First-principles data

| Compound | System | Functional | Remark | Most stable charge state over the full EF range of the a-InGaZn4O7 bandgap [e] |
|---|---|---|---|---|
| regular Zn atom (as a self-trapping site) near the interface of amorphous Al2O3 on amorphous InGaZn4O7 | 3.5 Å from interface 2 in a-InGaZn4O7, coordinated by 4 O | r²SCAN | one site in one model; shallow levels aren't counted | 0.00 |
| Hf replacing Zn near the interface of an amorphous HfO2 layer on amorphous InGaZn4O7 | 0.2 Å from interface 1 in a-HfO2, coordinated by 4 O | HISS | one site in one model; shallow levels aren't counted | 2 |